First-principles data

At the r²SCAN+U level, Tl2CdCoF6 (space group P4/mmm) shows a theoretical energy band gap of 3.00 eV. At the r²SCAN+U level, TlCrF4 (space group P4/mbm) shows a max. atomic moment of 2.37 Bohr magnetons, a Js of 0.00 T and an energy of the lowest non-ferromagnetic order relative to the ferromagnetic state of -10 meV per magnetic atom. At the HSEsol level, NaBeAs (space group P4/nmm) shows a magnetization M of 0.00 μ_B/atom. According to r²SCAN+U, Ba3LaCrTc3O12 (space group Pmm2) has a cell volume per atom of 12.8 Å³/atom.